anatase titanium dioxide, H_i-V_O associate, charge +1, C2v symmetry, local vibrational mode: the highest of 2 by HSE06 at r2SCAN's lattice (remark: the H fills the vacancy) → harmonic wavenumber (72-site cell, one k-point) 1281 cm-1
bare Ge(001)-2×1, band of the antisymmetric deformation of GeH3 bonded to Ge (2 modes per cell) at the reacting site after the step GeH4(g) → GeH3* + H* (at the two atoms of one dimer (bare Ge and bare Ge)), 2.6 nm² surface cell by PBEsol (remark: the product may have lower forms) → harmonic wavenumber (intensity-weighted mean) 843 cm-1